Calculated properties

Q: What does DD-PBE0 on HSE06 geometries give for Ge at the La position paired with H at an interstitial site in hexagonal La₂O₃ (charge +1, spin 1/2, about Cs symmetry, nucleus: La with 7 O at 2.33 to 2.75 Å and 1 H at 2.88 Å, 4.03 Å from the atom with the most spin, mean of 2 alike) (remark: this charge is never the stable one; the isotropic part lacks core polarization)?
A: The isotropic hyperfine constant a_iso of ¹³⁹La is 14.2 MHz and the anisotropic ¹³⁹La hyperfine coupling constant b (A∥ = a + 2b) is 1.41 MHz.

Q: What does PBE0-D3(BJ) on r2SCAN+rVV10 geometries give for the reaction Si-C + CH3OH → Si-OCH3 + H-C of one molecule with one Si-C bond in non-crystalline SiBCN with 8 atom % H (represented by Si₂₈B₂₄N₅₄C₈H₁₀) (one 1.82 Å Si-C bond singled out for a low TS, attacked Si center bearing 3 N and 1 C, outgoing C attached to 1 B and 2 Si with its other bonds 106° and 133° from the one that breaks) (remark: barely checked against measurements; the glass is a bond-switching model; other bonds change too; this glass's gap and easiest reactions may be those of defects; probably about 0.2 eV too low, to judge by coupled cluster on molecules; the attacked bond doesn't fully break; counted from a lower form of the glass)?
A: The ΔE‡ (relative to the separated gas molecule and glass) is 0.07 eV.

Q: What does r2SCAN+rVV10 give for amorphous HfO₂ with 6.7 F per nm², with adsorbed Mo(CO)₆ (non-dissociative adsorption, θ = 0.84 nm⁻²) (remark: one small patch, and a learned potential made the glass; the surface is metastable, as it has a lower form)?
A: The deformation energy of the surface is 0.16 eV, the deformation energy of the adsorbate is 0.05 eV, the interaction energy of the deformed adsorbate and surface is -1.18 eV and the nonlocal dispersion contribution to the adsorption energy is -0.41 eV.

Task: estimate the r²SCAN result for a Zn atom (neighbours O at 1.88, 2.01 and 2.02 Å; H at 1.63 Å; nearest metal Zn at 2.72 Å; 1.63 Å from the defect) at an O vacancy with one H 3.4 Å away (charge -1; as H on metal; the missing O was bonded to 1 Ga and 2 Zn; the metals nearest to the vacant site are Zn at 1.6 Å, Zn at 1.7 Å, Zn at 2.1 Å, Zn at 2.2 Å and Zn at 3.3 Å) in amorphous oxide with a metal composition of In:Ga:Zn = 1:1:4 (remark: such values missed their lab check; a learned potential made the glass; it may ionize in a larger cell; metals trap two of the electrons, and in HSE06 such forms are almost never as stable as charge +1; includes a lasting rearrangement of the glass).
Answer: ⁶⁷Zn NQCC (C_Q) 17.8 MHz and asymmetry parameter of the nuclear quadrupole interaction 0.83

Q: What does HSE06 ΔSCF on r2SCAN+rVV10 geometries give for a C atom (in C8H13HfO; bonded to H, 2 C and Hf; one of 4 alike) of the adsorbed product of the step O-H* + Hf(MeCp)2Me(OMe) → O-Hf(MeCp)Me(OMe)* + MeCpH on OH-terminated α-cristobalite SiO₂(101) bearing 4.9 single Si–OH groups per square nanometer (θ = 0.61 nm⁻²) (remark: not checked against measurements; the product may have lower forms)?
A: The core-level C 1s binding-energy shift (relative to C bonded to H, 2 C and Hf in gaseous Hf(MeCp)2Me(OMe), a mean over 4 such atoms) is 0.32 eV.

Task: estimate the rev-vdW-DF2 result for O₃ adsorbed on PF₃-precovered Ru(0001) with 2.9 PF₃ per nm² (cell cross-section 1.02 nm^2) (remark: an adsorbed state may be short-lived; only a state on top of the layer, and a chemisorbed one may have been missed; it may split as it lands).
Answer: intramolecular O–O bond length of the adsorbed species 1.28 Å

Q: What does HSE06 give for Ga at the Al position paired with Ga at the Al position in sapphire (Al₂O₃) (charge -1, spin 1/2, about C1 symmetry, nucleus: O with 2 Al at 1.80 to 1.89 Å and 1 Ga at 1.86 Å, 2.29 Å from the atom with the most spin) (remark: this charge is never the stable one)?
A: The principal component of A(¹⁷O) with the smallest absolute value is -65.7 MHz, the ¹⁷O principal hyperfine coupling constant (middle by magnitude) is -65.9 MHz, the largest-magnitude principal value of the ¹⁷O hyperfine tensor is -84.3 MHz and the core-polarization contribution to the ¹⁷O isotropic hyperfine coupling constant is 3.65 MHz.

Q: What does detailed balance with unit sticking on rev-vdW-DF2 give for AlH2(dmap) adsorbed on Al-terminated NiAl(100) (dmap: 1-dimethylamino-2-propoxide) (remark: this method missed its lab check on binding energies)?
A: The log10(k_des/s⁻¹) at 200 °C is -14.8, the log10(k_des/s⁻¹) at 300 °C is -8.9 and the log10(k_des/s⁻¹) at 400 °C is -4.8.

Task: estimate the RPBE result for the rearranged defect that began as N on Zr's site in Zr4Al3 in P6/mmm (begun on the 2e Zr site) (remark: not checked against measurements; a host atom left its site as it relaxed; it's magnetic in only some functionals).
Answer: formation energy relative to the most stable N site in the extreme Zr-rich limit, where a native defect has zero formation energy 2.03 eV, formation energy relative to the most stable N site in the extreme Al-rich limit, where a native defect has zero formation energy 0.84 eV and formation energy relative to the most stable N site, at the midpoint of the chemical potential range 1.43 eV

Q: What does r²SCAN give for an In atom (bonded to 6 O; 2.56 Å from the defect) at interstitial H (charge -1; as a hydroxyl; nearest metals Ga at 2.3 Å, In at 2.3 Å, In at 2.6 Å, In at 2.9 Å and Ga at 2.9 Å) in amorphous oxide with a metal composition of In:Ga:Zn = 3:2:1 (remark: such values missed their lab check, which had only other elements; a learned potential made the glass; it may ionize in a larger cell; metals trap two of the electrons, and in HSE06 such forms are almost never as stable as charge +1; the sign means little, as η is near 1)?
A: The ¹¹⁵In nuclear quadrupole coupling constant (C_Q) is -215 MHz and the asymmetry parameter of the nuclear quadrupole interaction is 0.95.

Task: estimate the G0W0@ωB97X-D3(BJ)//ωB97X-D3(BJ) result for gaseous MnBr (name: manganese monobromide) (remark: not checked against measurements).
Answer: binding energy of occupied level 7 counted down from the HOMO, degenerate levels counted once 14.3 eV and binding energy of occupied level 8 counted down from the HOMO, degenerate levels counted once 22.8 eV

Task: estimate the r2SCAN on HSE06 geometries result for Fe on a lattice site in diamond (C) (charge +1, spin 1/2, about D2d symmetry, nucleus: C with 4 C at 1.53 to 1.54 Å, 3.91 Å from the atom with the most spin, mean of 8 alike) (remark: in a test radical the isotropic part was over 25% off the all-electron value).
Answer: carbon-13 contact hyperfine coupling -1.52 MHz and anisotropic ¹³C HFC A_aniso (A∥ = A_iso + 2A_aniso) -0.20 MHz